| Compound | Symmetry | Case | Theory | Remark | Binding energy (Fermi level at the host's own trapped hole's level, > 0 is attractive) [eV] |
|---|---|---|---|---|---|
| monoclinic HfO2 | P21/c | S on O's site next to Sc on Hf's site | hybrid DFT (HSE06) | the host may rearrange around S_O–Sc_Hf(+7); S_O–Sc_Hf(+7) may not be converged; S_O(+8) may not be converged; the host may rearrange around Sc_Hf(+1); a level of S_O–Sc_Hf may be missing | 1.76 |